First-principles data

Compound  Case  Functional  E_form (mid-gap Fermi level, growth conditions favoring the defect) [eV]
scheelite GeHfO4  Ta_Hf  the study of a defect (r²SCAN, against HSE06's band edges)  0.47